Simulation summary

Calculations on a free-standing Hf0.5Zr0.5O2 slab (parent phase: monoclinic P21/c, orientation: (001), cation layers: 6) (Hf and Zr in alternate planes, 2×1 cell, bare, doped with 2 La for Hf and 1 O vacancy per 53 Å² cell, dopants in the outermost cation layer at the face with the lower vacuum level before doping) with r2SCAN+rVV10 (remark: not checked against measurements; includes a lasting rearrangement of the host; the k-mesh can miss a band edge) yield an ionisation energy (face with the higher vacuum level before doping) of 8.11 eV, an ionisation energy (face with the lower vacuum level before doping) of 5.98 eV, an electron affinity (face with the higher vacuum level before doping) of 3.77 eV, an electron affinity (face with the lower vacuum level before doping) of 1.64 eV and a calculated band gap (counting any surface states) of 4.34 eV.

Calculations on aqueous [Ce(C5H7O2)(OH)(H2O)6]²⁺ (tricapped trigonal prismatic, singlet, ligand bound by 2 carbonyl O; ligand, in any protonation state: acetylacetonate) with B3LYP-D4/C-PCM with no outer waters yield a O-H bond length of the most positive H of 0.971 Å, a zero-point energy of 699.7 kJ/mol and a coordination number of Ce of 9.

Calculations on tetragonal ZrAl3 (space group I4/mmm) (D023 structure, in shear on (001) along [010], other stresses relaxed) with DFT-r2SCAN yield a volume change (at 21% shear strain) of 3.9 %, a volume change (at 23.4% shear strain) of 4.7 %, a volume change (at 24.5% shear strain) of 5.3 % and a volume change (at 24.9% shear strain) of 5.5 %.

Calculations on the etch step (*Ge)(*Si)SiF2 + F2(g) → (*Ge)SiF3 + *SiF (F2 breaking the Si-Si back bond; once the site has reacted with 1 F2) on (100)-oriented Si0.5Ge0.5 with a 2×1 surface whose dimer atoms each carry one F (at the Si that starts bonded to F at 1.59, F at 1.59, Si at 2.34 and Ge at 2.38 Å, whose 2.34 Å bond breaks, 1.22 nm² cell) with r2SCAN+rVV10 (remark: one random arrangement of the alloy) yield a zero-point correction to the adsorption energy before reaction of 0.02 eV and a zero-point correction to the reaction energy (from the separated reactants to the product) of 0.09 eV.

With DFT-r2SCAN, we obtain for an extra Fe atom in fluorosilicate glass (SiOF) with 7% F (charge +1, mean over cells' lowest sites) (remark: this method missed its lab check; the glass is a bond-switching model) a distance from Fe to its nearest atom of 1.99 Å.

With DFT-HSE06, we obtain for interstitial O atom in the vicinity of the a-Al2O3/a-In3GaZn2O8 interface (6.2 Å into the amorphous In3GaZn2O8 from interface 2, bonded to 1 In + 2 O at charge +2, bonded to 2 In + 1 Zn at charge -2) (remark: one site in one model; a metastable level; not converged with the cell's size; this method missed its lab check; includes rebonding) a mass-weighted displacement ΔQ between the charge states (+2/+1) of 10.6 amu^½ Å.

With transition-state theory on PBEsol with r2SCAN+rVV10's prefactor, we obtain for a single Os adatom on W(110) (remark: the same calculation in r2SCAN+rVV10 missed its lab check on barriers) a rate per path of hopping in the easiest direction (25 °C) of 3.7e-06 s⁻¹, a rate per path of hopping in the easiest direction (100 °C) of 0.012 s⁻¹, a rate per path of hopping in the easiest direction (250 °C) of 130 s⁻¹ and a rate per path of hopping in the easiest direction (400 °C) of 22000 s⁻¹.

With harmonic transition-state theory on optB88-vdW//rev-vdW-DF2, we obtain for Si2H6* dissociation to 2 SiH3* on Mo(321) pre-covered with 7.2 Cl atoms/nm² (1.11 nm² cell) (remark: the same calculation in rev-vdW-DF2 missed its lab check on clean surfaces' barriers; the layer rearranges into a higher form than its reference, and a lower one may exist; an adsorbed state may be short-lived; it may split as it lands; only an estimate, as no saddle converged) a log10 of the forward rate constant in s⁻¹ (200 °C) of 9.5, a log10 of the forward rate constant in s⁻¹ (300 °C) of 10.0 and a log10 of the forward rate constant in s⁻¹ (400 °C) of 10.4.

Calculations on the band of the Hf-O stretch of OH bonded to Hf and In (one mode per cell) at the reacting site before the step O-HfCl3* + H2O → O-HfCl2(OH)* + HCl (earlier: HfCl4 binds at O-H and loses Cl as HCl) on amorphous InGaZnO4 slab bearing 6.9 OH per square nanometer of surface (1.2 nm² cell) with DFT-PBEsol (remark: such values missed their lab check in r2SCAN+rVV10; one small patch, and a learned potential made the glass; other bonds also changed, which the equation doesn't show) yield a harmonic wavenumber of 609 cm-1.

With DFT-r2SCAN, we obtain for cubic ZrN (space group Fm-3m) (under a constant hydrostatic pressure of 4 GPa, in tension along [111], other stresses relaxed, stress and strain counted from the hydrostatic state) (remark: not checked against measurements; in r2SCAN an instability sets in before the peak) an ideal tensile strength (first peak of the true stress) of 99.8 GPa and an engineering tensile strain at the peak stress of 42.5 %.

Calculations on an O atom (bonded to 3 In and 1 Zn; 3.25 Å from the defect) at interstitial H (charge -1; as a hydroxyl; nearest metals In at 2.6 Å, Zn at 2.6 Å, In at 2.6 Å, In at 2.9 Å and Zn at 2.9 Å) in a-InZnO (In:Zn = 1:1) with LAK on r2SCAN geometries (remark: such values missed their lab check; a learned potential made the glass; metals trap two of the electrons, and in HSE06 such forms are almost never as stable as charge +1; includes a lasting rearrangement of the glass) yield a quadrupole coupling C_Q of ¹⁷O of 2.99 MHz.

Calculations on the etch step (*Ge)2(*GeH)GeCl + H2O(g) → (*Ge)2GeCl(OH) + *GeH2 (H2O breaking the Ge-Ge dimer bond) on H/Ge(100)-(2×1) with H-Ge-Ge-H dimers (1.28 nm² cell) with HSE06-D3(BJ)//r2SCAN+rVV10 (remark: not checked against measurements) yield an adsorption energy before reaction (negative if bound) of -0.27 eV and a reaction energy (from the separated reactants to the product) of 0.02 eV.

With r2SCAN ΔSCF on r2SCAN+rVV10 geometries, we obtain for a C atom (bonded to 2 H, N and C; C-N 1.46 Å, C-C 1.52 Å) of intact adsorbed Zr(NEtMe)4 on bare Ir(111) surface (coverage 0.63 per nm²) (remark: not checked against measurements) a core-level C 1s binding-energy shift (relative to C bonded to 2 H, N and C in gaseous Zr(NEtMe)4, after adding the adsorbate-free surface's work function) of -0.50 eV, an initial-state part of the C 1s shift (relative to C bonded to 2 H, N and C in gaseous Zr(NEtMe)4, after adding the adsorbate-free surface's work function) of 1.43 eV and a final-state (screening) part of the C 1s shift (relative to C bonded to 2 H, N and C in gaseous Zr(NEtMe)4, after adding the adsorbate-free surface's work function) of -1.93 eV.

With r2SCAN with a full core hole, we obtain for an O atom (of a hydroxyl; neighbours In at 2.18 Å (which has 5 O), In at 2.20 Å (6 O), Zn at 2.38 Å (5 O); H at 0.998 Å; 1.0 Å from the defect) at interstitial H (charge +1; as a hydroxyl; nearest metals Zn at 2.4 Å, Ga at 2.4 Å, In at 2.4 Å, In at 2.5 Å and Zn at 2.6 Å) in amorphous InGaZnO_x (In/Ga/Zn molar ratio 5/1/3) (remark: such values missed their lab check; a learned potential made the glass) a shift of the onset of the O K-edge absorption (relative to the same atom without the defect) of 1.91 eV and a shift of the centroid of the O K-edge absorption (relative to the same atom without the defect) of 0.90 eV.

Calculations on the Si-Si oxidation step for Si in HCl/H2O2/H2O solution (cluster model: SiHF2-SiH3) (3 further explicit waters, etchant at 1 mol/L, its parts already together, multistep oxidation) with ωB97M-V/SMD//B3LYP-D4 (remark: this method missed its lab check; in ωB97M-V/SMD it lies below a neighboring minimum, so is no barrier from that side) yield a Gibbs energy of the first transition state relative to the separated reactants (Si-O forms and H transfer, 25 °C) of 44.5 kJ/mol.

With RPBE//rev-vdW-DF2, we obtain for CH3CNCH(CH2)CH2 adspecies on the Al termination of NiAl(100) (remark: the same calculation in rev-vdW-DF2 missed its lab check) a formation energy (against CH4(g), NH3(g) and H2(g)) of 4.98 eV.

Calculations on a short-circuited TiN(001)/PbZr0.5Ti0.5O3(001)/TiN(001) heterostructure with PbZr0.5Ti0.5O3 in the tetragonal P4mm phase (16 cation planes thick, ending in (Zr,Ti)O2 below and PbO above, ordered alloy, rock-salt TiN strained to fit the film, abrupt single-domain model, polarized away from the top interface, planes counted from the interface that the polarization points away from) with r2SCAN+rVV10 (remark: not checked against measurements; the electrode is strained by up to 5.5%) yield an out-of-plane polar cation-anion offset in cation plane 7 of 0.47 Å, an out-of-plane polar cation-anion offset in cation plane 8 of 0.35 Å, an out-of-plane polar cation-anion offset in cation plane 9 of 0.46 Å, an out-of-plane polar cation-anion offset in cation plane 10 of 0.34 Å, an out-of-plane polar cation-anion offset in cation plane 11 of 0.45 Å and an out-of-plane polar cation-anion offset in cation plane 12 of 0.32 Å.

With r2SCAN on HSE06 geometries, we obtain for Fe on Y's site in cubic Y2O3 (space group Ia-3) (charge -2, spin 3/2, on the Y site with 6 O at a mean 2.28 Å, about C1 symmetry, nucleus: O with 1 Fe at 2.14 Å and 3 Y at 2.22 to 2.28 Å, 2.14 Å from the atom with the most spin) (remark: in a test radical the isotropic part was over 25% off the all-electron value) an isotropic ¹⁷O hyperfine coupling a of -5.96 MHz and an axial ¹⁷O hyperfine coupling b (A∥ = a + 2b) of 1.17 MHz.

With DFT-HSE06, we obtain for an Y-for-Zr substitution paired with a La-for-Hf substitution in HfZrO4 (space group Pc) (polar orthorhombic phase, Hf and Zr in alternate (001) planes, charge -1, spin 1/2, about C1 symmetry, nucleus: O with 1 Hf at 2.02 Å, 1 Zr at 2.15 Å, 1 O at 2.28 Å and 1 La at 2.53 Å, 2.28 Å from the atom with the most spin) (remark: this charge is never the stable one; the defect's images may have set the spin's place) a net p spin on the atom (in its PAW sphere) of 0.347 electrons.

With transition-state theory with Eckart tunneling on ωB97M-V//ωB97X-D3(BJ), we obtain for the ligand-exchange pathway from SiH2ClCH3 + Al(CH3)3 to SiH2(CH3)2 + Al(CH3)2Cl in the gas phase (remark: not checked against measurements) a log10 of the reaction probability per collision (100 °C, high-pressure limit) of -16.8, a log10 of the reaction probability per collision (200 °C, high-pressure limit) of -14.5, a log10 of the reaction probability per collision (300 °C, high-pressure limit) of -13.0 and a log10 of the reaction probability per collision (400 °C, high-pressure limit) of -11.9.

With r2SCAN+rVV10, we obtain for the ligand transfer Cl* + Hdmae → dmae* + HCl (dmae = 2-dimethylaminoethoxide), which hands dmae to a top Hf atom (originally bonded to 4 O and 3 Cl) on Cl-terminated m-HfO2(-111) (9.2 Cl nm⁻²) (1.31 nm² cell) (remark: not checked against measurements; includes the strain of a crowded layer) an adsorption energy before reaction (negative if bound) of -0.75 eV.

Calculations on an O atom (bonded to 3 Ga; 3.08 Å from the defect) at interstitial H (charge -1; as H on metal; nearest metals Ga at 1.6 Å, Ga at 2.1 Å, Ga at 2.5 Å, Ga at 3.0 Å and Ga at 3.7 Å) in a-GaZnO (Ga:Zn = 5:1) with DFT-r2SCAN (remark: such values missed their lab check; a learned potential made the glass; usually not the lowest form at this charge; includes a lasting rearrangement of the glass) yield a quadrupole coupling C_Q of ¹⁷O of 5.91 MHz and a field-gradient asymmetry η of 0.14.

With DD-r2SCAN, we obtain for Mn on Ga's site in zinc-blende GaP (space group F-43m) (net spin 4 μB at charge 0 and 5 μB at charge -1) a transition level above valence band (0/-1) of 0.36 eV and a transition level below conduction band (0/-1) of 2.00 eV. Experiment gives GaP (F-43m) a defect level above the valence band of 0.4 eV (for Mn, deep acceptor) and a defect level above the valence band of 400 meV (for Mn, acceptor, Ga site).

With r2SCAN+rVV10, we obtain for hexafluoroacetylacetone (enol) adsorbed on a free monolayer of WS2 (coverage 0.72 per nm², intact) a shortest nonbonded distance from adsorbate C to surface S of 3.36 Å and a largest change in C-F bond length on adsorption of 0.020 Å.